Simulation summary

We ran GGA-PBEsol on FePd5Sb (space group P4/mmm) (-2.25% uniaxial strain along [110], other dimensions held) and found that its mean nearest-neighbour (NN) spacing is 2.652 Å, its minimum first-shell coordination distance d_min of Sb is 2.638 Å and its maximum first-shell bond length around antimony is 2.638 Å.

When Ta3Ag2 (space group I4/mmm) (on the lattice of Ta3Cu2) is calculated with r²SCAN, the mean nearest-neighbour (NN) spacing is 2.708 Å and the average nearest-neighbor distance at the 14-coordinate Ag site is 2.902 Å.

When W7O6F30 (space group R-3) (on the lattice of Te7O6F30) is calculated with r2SCAN+rVV10, the mean nearest-neighbour (NN) spacing is 1.849 Å and the average nearest-neighbor distance at the 6-coordinate W site is 1.856 Å.

We ran GGA-PBEsol on Co2Ru2GeSi (space group P4mm) (on the lattice of Co2Ni2GeSi) and found that its mean nearest-neighbour (NN) spacing is 2.259 Å and its average nearest-neighbor distance at the 12-coordinate Ru site is 2.478 Å.

When Sn6NO (space group R-3) (on the lattice of V6NO) is calculated with GGA-PBEsol, the mean nearest-neighbour (NN) spacing is 2.001 Å and the average nearest-neighbor distance at the 2-coordinate Sn site is 2.004 Å.

When CoC4N2H4Br2 (space group Cmmm) (on the lattice of CoC4N2H4Cl2) is calculated with rVV10, the mean nearest-neighbour (NN) spacing is 1.412 Å and the average nearest-neighbor distance at the 2-coordinate Br site is 2.537 Å.

We ran GGA-PBEsol on CoPtNi2Si4 (space group I4mm) (on the lattice of CoPtNi2Al4) and found that its mean nearest-neighbour (NN) spacing is 2.416 Å and its average distance from the Si site to its first coordination shell is 2.670 Å.

We ran GGA-PBEsol on Na2Zn2GeSn (space group P-6m2) (on the lattice of Sr2Zn2GeSn) and found that its mean nearest-neighbour (NN) spacing is 2.821 Å and its average nearest-neighbor distance at the 12-coordinate Na site is 3.407 Å.

We ran r²SCAN on CaCu (space group Pm-3m) (on the lattice of CaZn) and found that its mean nearest-neighbour (NN) spacing is 3.163 Å and its average nearest-neighbor distance at the 8-coordinate Cu site is 3.163 Å.

We ran r²SCAN on RuGaF6 (space group R-3) (remark: doubtful: two programs disagree under PBEsol) and found that its mean nearest-neighbour (NN) spacing is 1.906 Å.

When Ti2NiAl3 (space group Cmmm) (on the lattice of Ti2PtAl3) is calculated with r²SCAN, the mean nearest-neighbour (NN) spacing is 2.716 Å and the average nearest-neighbor distance at the 12-coordinate Ni site is 2.756 Å.

We ran r²SCAN on Ca4Ni4Si3Ge (space group R3) (+4.5% biaxial strain in the (0001) plane, other dimensions held) and found that its mean nearest-neighbour (NN) spacing is 2.492 Å, its minimum first-shell coordination distance d_min of Ca is 2.901 Å and its maximum first-shell bond length around calcium is 3.908 Å.

When NiPtAl2 (space group P4/mmm) (on the lattice of RhPtAl2) is calculated with r²SCAN, the mean nearest-neighbour (NN) spacing is 2.632 Å and the average nearest-neighbor distance at the 12-coordinate Ni site is 2.710 Å.

We ran GGA-PBEsol on hafnium(IV) telluride (space group I-42d) (on the lattice of GeTe2) and found that its mean nearest-neighbour (NN) spacing is 2.697 Å and its average nearest-neighbor distance at the 4-coordinate Hf site is 2.697 Å.

When SnO (space group Pnma) (on the lattice of PbO) is calculated with r2SCAN+rVV10, the mean nearest-neighbour (NN) spacing is 2.122 Å and the average nearest-neighbor distance at the 3-coordinate Sn site is 2.158 Å.

When Ag2CoI4 (space group P-42m) (spins 120° spiral) is calculated with rVV10, the mean nearest-neighbour (NN) spacing is 2.721 Å.

We ran r²SCAN on Pb4SiGe3 (space group Pmm2) (on the lattice of Sn4SiGe3) and found that its mean nearest-neighbour (NN) spacing is 2.593 Å and its average nearest-neighbor distance at the 4-coordinate Pb site is 2.803 Å.

When FePd2Zn (space group I4/mmm) (spins up-down-up-down) is calculated with GGA-PBEsol, the mean nearest-neighbour (NN) spacing is 2.635 Å.

When CsRbAg6Te4 (space group C2/m) (+1.6% uniaxial strain along [001], other dimensions held) is calculated with HSE, the mean nearest-neighbour (NN) spacing is 2.880 Å, the minimum first-shell coordination distance d_min of Ag is 2.668 Å and the maximum first-shell bond length around silver is 3.145 Å.

When Pd2PtC2 (space group C2) (on the lattice of Pd2PtB2) is calculated with r²SCAN, the mean nearest-neighbour (NN) spacing is 2.005 Å and the average nearest-neighbor distance at the 7-coordinate C site is 2.342 Å.

We ran r²SCAN on MoNi2Cu (space group I4/mmm) (on the lattice of MoPd2Cu) and found that its mean nearest-neighbour (NN) spacing is 2.684 Å and its average nearest-neighbor distance at the 12-coordinate Ni site is 2.714 Å.

When CdGa4Sb4S (space group R3m) (+2.4% uniaxial strain along [11-20], other dimensions held) is calculated with HSE, the mean nearest-neighbour (NN) spacing is 2.589 Å, the minimum first-shell coordination distance d_min of Ga is 2.325 Å and the maximum first-shell bond length around gallium is 2.677 Å.

When InGa3P4 (space group P-4m2) (on the lattice of InAl3P4) is calculated with r²SCAN, the mean nearest-neighbour (NN) spacing is 2.396 Å and the average nearest-neighbor distance at the 4-coordinate Ga site is 2.380 Å.

When Ca6In2O (space group Fm-3m) (+2% biaxial strain in the (110) plane, other dimensions held) is calculated with r²SCAN, the mean nearest-neighbour (NN) spacing is 2.674 Å, the minimum first-shell coordination distance d_min of Ca is 2.428 Å and the maximum first-shell bond length around calcium is 2.444 Å.

We ran HSE06+D3 on CuC2N3 (space group Cmcm) (+2% uniaxial strain along [001], other dimensions held) and found that its mean nearest-neighbour (NN) spacing is 1.291 Å, its minimum first-shell coordination distance d_min of Cu is 1.812 Å and its maximum first-shell bond length around copper is 1.812 Å.

When Ca3Cd4In2 (space group C2/m) (on the lattice of Ca3Ag4In2) is calculated with r²SCAN, the mean nearest-neighbour (NN) spacing is 2.927 Å and the average distance from the Cd site to its first coordination shell is 3.065 Å.

We ran rev-vdW-DF2 on lutetium(III) sulfide (space group Pnma) (on the lattice of Sb2S3) and found that its mean nearest-neighbour (NN) spacing is 2.739 Å and its average distance from the Lu site to its first coordination shell is 2.781 Å.

When lutetium trifluoride (space group Pm-3m) (+2.4% uniaxial strain along [001], other dimensions held) is calculated with GGA-PBEsol, the mean nearest-neighbour (NN) spacing is 2.146 Å, the minimum first-shell coordination distance d_min of F is 2.133 Å and the maximum first-shell bond length around fluorine is 2.184 Å.

We ran r²SCAN on HfZrZn2Ga4 (space group I4/mmm) (+1% biaxial strain in the (110) plane, other dimensions held) and found that its mean nearest-neighbour (NN) spacing is 2.852 Å, its minimum first-shell coordination distance d_min of Hf is 2.852 Å and its maximum first-shell bond length around hafnium is 2.880 Å.

When CrZrN2 (space group C2/m) (spins 120° spiral) is calculated with GGA-PBEsol, the mean nearest-neighbour (NN) spacing is 2.079 Å.

We ran r²SCAN on zinc-blende HgSe (space group F-43m) (+1.2% shear strain between [110] and [001]) and found that its mean nearest-neighbour (NN) spacing is 2.681 Å, its minimum first-shell coordination distance d_min of Hg is 2.681 Å and its maximum first-shell bond length around mercury is 2.682 Å.

When Fe3Sn (space group P63/mmc) (+1% biaxial strain in the (10-10) plane, other dimensions held) is calculated with GGA-PBEsol, the mean nearest-neighbour (NN) spacing is 2.502 Å, the minimum first-shell coordination distance d_min of Fe is 2.441 Å and the maximum first-shell bond length around iron is 2.957 Å.